Simulation summary

monoclinic Y6As2P3S (No. 12)
functional: DFT-r2SCAN
ε1 at 633 nm: 9.5
absorptive part ε2 of the complex permittivity for 633 nm light: 7.2

tetragonal AlPtIrTi (No. 119)
functional: DFT-r2SCAN
ε1 at 633 nm: 16
absorptive part ε2 of the complex permittivity for 633 nm light: 22